Simulation summary

In experiments on GaAs (F-43m), the surface energy is 0.87 J/m² ((110) face, fracture energy, fracture experiments). r2SCAN+rVV10 predicts that the (100) surface of gallium arsenide (GaAs) has a surface energy of 1.11 J/m2.
DFT-r2SCAN gives the (11-2) surface of Na8SrZnW2N8 (space group C2) (remark: perhaps lowered by a distortion) a surface energy of 0.79 J/m2.
r2SCAN+rVV10 predicts that the (001) surface of RbKBa3Hf2O5ClF5 (space group P4/nmm) has a surface energy of 0.18 J/m2.
r2SCAN+rVV10 predicts that the (01-14) surface of CaSnTe2 (space group P-3m1) has a surface energy of 0.49 J/m2.
DFT-r2SCAN gives the (112) surface of Fe2GaB2 (space group I41/amd) a surface energy of 1.83 J/m2.
r2SCAN+U predicts that the (010) surface of GeMoO4 (space group Cmmm) has a surface energy of 1.31 J/m2.
DFT-r2SCAN gives the (011) surface of MgZn3As3 (space group Imm2) a surface energy of 0.48 J/m2.
DFT-r2SCAN predicts that the (001) surface of RbBa2Sr2Ca2H5S4 (space group I4/mmm) has a surface energy of 0.12 J/m2.
DFT-r2SCAN predicts that the (001) surface of Pd7Te3 (space group C2/m) has a surface energy of 0.62 J/m2.
DFT-r2SCAN gives the (10-10) surface of Ni3Sn-type Mn3Sn a surface energy of 1.04 J/m2.
DFT-r2SCAN gives the (0001) surface of Hf2Ru5Ga2 (space group P-3m1) a surface energy of 2.28 J/m2.
DFT-r2SCAN gives the (100) surface of NaCaBiMoO6 (space group P21) (remark: perhaps lowered by a distortion) a surface energy of 0.60 J/m2.
DFT-r2SCAN gives the (110) surface of Li3Zn4VS8 (space group P-4) a surface energy of 0.42 J/m2.
r2SCAN+rVV10 predicts that the (100) surface of rocksalt scandium antimonide (space group Fm-3m) has a surface energy of 0.75 J/m2.
DFT-r2SCAN predicts that the (11-23) surface of BiSc3(BO3)4 (space group R3) has a surface energy of 1.08 J/m2.
DFT-r2SCAN predicts that the (13-41) surface of PbGe51 (space group R3) (remark: may be polar) has a surface energy of 1.12 J/m2.
DFT-r2SCAN predicts that the (001) surface of BaPb9W10O40 (space group I-4) has a surface energy of 0.38 J/m2.
DFT-r2SCAN gives the (231) surface of Pt5Si4 (space group I4/m) a surface energy of 1.37 J/m2.
DFT-r2SCAN gives the (10-17) surface of Pd3Al5 (space group R-3m) a surface energy of 1.41 J/m2.
DFT-r2SCAN gives the (100) surface of Zr2Co5GeB2 (space group P4/mbm) a surface energy of 2.43 J/m2.
DFT-r2SCAN gives the (0001) surface of Sc2CuAl3 (space group R-3m) a surface energy of 1.71 J/m2.
DFT-r2SCAN predicts that the (151) surface of FeCo2BeSi2 (space group Cmmm) has a surface energy of 2.25 J/m2.
DFT-r2SCAN predicts that the (101) surface of La3BeN3 (space group P4/mmm) has a surface energy of 1.09 J/m2.
r2SCAN+rVV10 gives the (111) surface of elpasolite Cs2NaScBr6 a surface energy of 0.28 J/m2.